Simulation summary

When the (100) surface of Ru5Rh2 (C2/m) (8.8 Å film) is calculated with rev-vdW-DF2, the N(E) within ~0.2 eV of EF is 1.287 states/eV per atom.
When the (010) surface of Co4HfZrSi4 (C2/m) (3.7 Å film) is calculated with DFT-PBEsol, the vacuum work function is 4.7 eV.
In experiments on bulk AlNaSi (P4/nmm), the band gap is 0 eV (a metal, no gap). We ran DFT-PBEsol on a (100) slab of AlNaSi (P4/nmm) (8.2-Å-thick slab) (remark: doubtful: the gap is so narrow that the bands may be crossed or inverted) and found that its computed band gap is 0.0 eV.
When HfTiSi4 (Amm2) is calculated with DFT-PBEsol, the E_form is -0.7 eV per atom.
We ran r2SCAN+rVV10 on a neutral vacancy on the O sublattice (site 5 of 5) in K₂SbNbO₆ (Pmm2) (40-atom cell, chemical potentials of the pure elements) (remark: doubtful: it includes the strain energy of another functional's geometry) and found that its defect formation energy is 3.8 eV.
When Lu substituting for Ba in tetragonal BaO2 (I4/mmm) (1 in 8) is calculated with vdW-DF2 (remark: doubtful: it includes the strain energy of another functional's geometry), the substitutional energy is -1.2 eV.
When Mg3F2Br4 (I4/mmm) is calculated with DFT-PBEsol, the unit cell dimension a is 7.715 Å and the c-axis length is 7.560 Å.
When ordered Zn₀.₅Cd₀.₅S (P4̄m2) is calculated with Stillinger-Weber (force field), the volume per atom is 22 Å3/atom.
We ran SevenNet-0 (machine-learned potential) on Nb₂YLaO₈ (C2) (remark: doubtful: the reference from which the result counts may be unsound) and found that its energy of mixing ΔE_mix (reference states: LaNbO₄ and YNbO₄, both in space group C2/c) is 11.48 meV per atom.
When Sn2PtSSe5 (Cm) is calculated with PBE+D3(BJ) (remark: doubtful), the average electronic part of the relative permittivity is 14.27 and the orientationally averaged refractive index in the long-wavelength limit is 3.777.
When InAl₃Ga₄P₈ (Pm) is calculated with DFT-PBEsol, the average bond length from Al to its 4 closest atoms is 2.368 Å and the average bond length from In to its 4 closest atoms is 2.500 Å.
Measurements on SrF2 (Fm-3m) find an ionisation energy of 10.96 eV (printed as work function, counted from valence band top). We ran PW91 on a (111) slab of cubic strontium difluoride (13.3-Å-thick slab) and found that its E_vac − E_VBM is 7.3 eV.